DFT results

Compound & Symmetry & Functional & Bulk modulus [GPa] \\
\hline
β-Ti3Au & Pm-3n & DFT (r2SCAN) & 145 \\
triclinic Cu$_8$Cd$_2$Fe$_4$Sc$_2$Sb$_2$O$_{21}$ & #1 & r2SCAN+U & 153 \\
monoclinic La$_5$Cr$_5$O$_{14}$ & #15 & r2SCAN+U & 163 \\
rhombohedral TiNb$_2$Al & #166 & DFT (r2SCAN) & 152 \\
tetragonal TiNb$_3$Fe$_4$Al$_{16}$ & #123 & DFT (r2SCAN) & 131 \\
tetragonal Mn$_2$AlSn$_3$Si$_3$ & #107 & DFT (r2SCAN) & 85 \\
Nb15Al3Sn2 & R-3 & DFT (r2SCAN) & 166 \\
Zr4Fe4Ge7 & I4/mmm & DFT (r2SCAN) & 135 \\
trigonal ZnFeIn$_2$Ga$_2$O$_7$N & #156 & r2SCAN+U & 185 \\
tetragonal CoPd$_3$S$_4$ & #84 & DFT-PBEsol & 132 \\
Mo3ReO12 & P31m & r2SCAN+U & 123 \\
monoclinic ZnNiFeGaO$_5$ & #6 & r2SCAN+U & 154 \\
orthorhombic Mn$_2$RuP$_3$ & #62 & DFT (r2SCAN) & 122 \\
orthorhombic NiZnP$_2$ & #63 & DFT (r2SCAN) & 91 \\
WMn2 & P63/mmc & DFT (r2SCAN) & 157 \\
RbPaN2 & R-3m & DFT (r2SCAN) & 97 \\